First-principles data

r2SCAN gives the O-Sn pair (O$_{C}$–Sn$_{C}$) in diamond (C) (charge -1, C1 symmetry, atom: the defect's O, with 1 C and 1 Sn as neighbours) a bond angle C-O-Sn of 113 degrees.